First-principles data

We ran PBEsol on SnPtO4 (space group I4_1md, #109) and found that its electron effective mass is 0.44 electron masses.
When Cs2Pt3Te4 (space group Fmmm, #69) is calculated with mTASK (remark: doubtful), the electron effective mass is 0.88 electron masses.
We ran PBEsol on ordered Sn0.25Ge0.75Se2 (space group P-4, #81) and found that its electron effective mass is 0.35 electron masses.
When HfGeO4 (space group C2221) is calculated with MGGAC, the electron effective mass is 0.70 electron masses.
When SnZrSiGeO7 (space group P1, #1) is calculated with PBEsol (remark: doubtful), the electron effective mass is 1.38 electron masses.
We ran PBEsol on ordered Cs0.5K0.5MgSb0.5As0.5 (space group Imm2, #44) and found that its electron effective mass is 0.14 electron masses.
When Ba2MgSeO6 (space group Fm-3m) is calculated with v2-sregTM, the electron effective mass is 0.30 electron masses.
When Rb2K3AuO2Te (space group Pmm2, #25) is calculated with LDA (remark: doubtful), the electron effective mass is 0.91 electron masses.
We ran r2SCAN on CsTl2NbSe4 (space group I-42m, #121) (remark: doubtful) and found that its electron effective mass is 1.13 electron masses.
When RbTaOIBr3 (space group P1, #1) is calculated with PBEsol (remark: doubtful), the electron effective mass is 1.41 electron masses.
When ordered Cd0.5Zn0.5SnO3 (space group R3, #146) is calculated with HISS, the electron effective mass is 0.27 electron masses.
When ordered BeCdSe1.5S0.5 (space group Cm, #8) is calculated with WC, the electron effective mass is 0.16 electron masses.